Within r²SCAN, LiAgF4 in C2/m is found to have a nearest-neighbour Li–F distance of 1.92 Å and a nearest-neighbour Ag–F distance of 1.93 Å.

SrAuScTe3 in Cmcm was studied in r2SCAN+rVV10, where its band gap pressure coefficient equals -31.0 meV/GPa, its calculated dE_g/d ln V equals 1.44 eV, its calculated change in the smallest direct energy gap per unit volumetric strain equals 1.31 eV and its bulk modulus of elasticity equals 46.3 GPa.

Within r²SCAN, ScHf2Fe intermetallic in No. 63 is found to have a Hf spin moment magnitude (with SOC) of 0.15 μB and a Fe spin moment magnitude (with SOC) of 1.68 μB.

Within r²SCAN, Hf2TiNi4Ge4 (hafnium titanium nickel germanide) in No. 71 is found to have a Fermi-level density of states g(EF) in the presence of SOC of 0.28 per eV per atom.